Simulation summary

Calculations on VO2 (Fm-3m) (at 6 GPa) with GGA-PBEsol yield a lattice parameter along the a axis of 4.680 Å, a calculated density of 5.376 g/cm^3, a nearest-neighbor distance averaged over all atoms of 2.026 Å and an average distance from the V site to its 8 nearest neighbors of 2.026 Å. When VO2 (monoclinic, P21/c) at ambient pressure is measured, the density is 4.65 g/cm³ (X-ray density).
With GGA-PBE, we obtain for γ-CuTi-type TiAg a density of states within about 0.2 eV of the Fermi energy of 0.610 states/eV per atom.
Calculations on the strontium aluminum zirconium oxide SrAl6ZrO12 (C2) (-1% biaxial strain in the (100) plane) with GGA-PBE yield a mean atomic volume of 12.4 A^3/atom.
Calculations on intermetallic BaMnZn2 (P4/mmm) (spins ferromagnetic) with GGA-PBE yield a compression modulus of 44 GPa.
With GGA-PBE, we obtain for intermetallic CuAl3 (P4/mmm) a lowest optical phonon frequency at Γ (imaginary shown as negative) of 85.89 cm⁻¹.
With GGA-PBEsol, we obtain for epsilon-Fe2N-type W2C (-2.25% biaxial strain in the (0001) plane) a mean atomic volume of 12.1 A^3/atom.
With GGA-PBEsol, we obtain for InB4P5 (Cm) an average distance from the In site to its 4 nearest neighbors of 2.435 Å.
Calculations on HfNbC2 (R-3m) (on the lattice of TaNbC2) with r²SCAN yield a density of states within about 0.2 eV of the Fermi energy of 0.241 states/eV per atom.
Calculations on Cr2SbTe (P-6m2) (+2.4% biaxial strain in the (0001) plane) with r²SCAN yield a magnetization M of 1.76 μB per atom.
With mBJ, we obtain for beta-Lu2Si2O7 (remark: doubtful) a direction-averaged hole mass m_h (harmonic mean) of 3.443 mₑ.
Calculations on the iridium platinum nickel silicide Ir2PtNiSi4 (Pm) with PET-OMAD-S (machine-learned potential) yield a mean atomic volume of 13.9 A^3/atom.
With GGA-PBE, we obtain for KSbO2S (P4mm) (+6.75% shear strain between [001] and [110]) (remark: doubtful) a density of states within about 0.2 eV of the Fermi energy of 0.298 states/eV per atom.
Calculations on Cd2SSe (Cm) with PET-OMAD-S (machine-learned potential) yield a ΔE_f of -0.59 eV/atom.
Calculations on Re2S4Cl5 (P1) with rev-vdW-DF2 yield a max. atomic spin moment m_s of 0.752 Bohr magnetons.
Calculations on the bismuth ruthenium titanium oxide Bi2RuTiO6 (R3) with HSE yield a calculated direct gap E_g,dir of 1.720 eV.
Calculations on intermetallic Fe2Pt3Ni3 (Pmm2) with PET-OMat-S (machine-learned potential) yield a mean atomic volume of 13.1 A^3/atom.